{"formula": "native oxide of Co metal (wurtzite CoO(0001) model, 5.7 bridging OH groups per nm²)", "case": "full inhibitor layer of trimethoxy(propyl)silane (bound by Si(nPr)(OMe)3 + H* → SiC5H13O2* + CH4O), 1.40 nm² surface unit cell, packing density 2.8 molecules/nm²", "xc": "r²SCAN+rVV10", "surface coverage θ from the molecules' van der Waals radii": 0.98, "diameter of the largest gap in the layer [Å]": 0.7, "mean molecular height above the surface, measured to the topmost atom [Å]": 5.7}
{"formula": "bare Ru(0001) slab", "case": "H2O adsorbed on a full inhibitor layer of benzenethiol (bound by PhSH → C6H5S* + ½ H2; 1.9 per nm²), slab cell with a surface area of 1.57 nm²", "xc": "transition-state theory on optB88-vdW//r²SCAN+rVV10", "remark": "r2SCAN+rVV10 missed its lab check on layers' densities and losses", "Arrhenius activation energy of molecular desorption at 250 °C [eV]": 0.26, "decadic logarithm of the molecular desorption rate constant in s⁻¹ at 150 °C": 11.3, "decadic logarithm of the molecular desorption rate constant in s⁻¹ at 250 °C": 11.9, "decadic logarithm of the molecular desorption rate constant in s⁻¹ at 350 °C": 12.3, "decadic logarithm of the molecular desorption rate constant in s⁻¹ at 450 °C": 12.5}
{"formula": "amorphous SiO2 surface with an OH density of 4.1 nm⁻²", "case": "reaction O-H* + RuCpEt(CO)2 → O-RuEt(CO)2* + CpH (RuCpEt(CO)2 = dicarbonyl(cyclopentadienyl)(ethyl)ruthenium) at a full inhibitor layer of acetic acid (bound by AcOH + OH* → C2H3O2* + H2O; 3.4 per nm²), A = 1.45 nm², P = 10 Pa", "xc": "transition-state theory on r²SCAN+rVV10", "remark": "not checked against measurements; one patch of a glass that a learned potential made; the slab has a lower form; with estimated vibrations", "log10(r_net / s⁻¹) per site at 150 °C, competing reactions neglected": -21.5, "log10(r_net / s⁻¹) per site at 250 °C, competing reactions neglected": -17.8, "log10(r_net / s⁻¹) per site at 350 °C, competing reactions neglected": -15.2}
{"formula": "amorphous HfO2 surface with an OH density of 6.7 nm⁻²", "case": "reaction [C6H6N]* + GaCl3 → Cl* + [C6H6N]GaCl2 at a full inhibitor layer of aniline (bound by aniline + OH* → C6H6N* + H2O; 4.2 per nm²), slab cell with a surface area of 1.19 nm²", "xc": "optB88-vdW//r²SCAN+rVV10", "remark": "not checked against measurements; one patch of a glass that a learned potential made", "overall reaction energy, separated reactants to separated products [eV]": -0.03}